[r2SCAN] lanthanum oxide fluoride (#129): density = 5.97 g/cm³, energy above competing phases = 33 meV/atom, cohesive energy = 6.68 eV/atom; vs experiment: LaOF (CaF2 type, Fm-3m): density = 6 g/cm³ (X-ray density from lattice constants, X-ray diffraction)
[r2SCAN+rVV10] Cr₃O₂F₄ (#92): density = 4.43 g/cm³, energy above competing phases = 107 meV/atom, cohesive energy = 4.95 eV/atom, states at Fermi level = 0.39 per eV per atom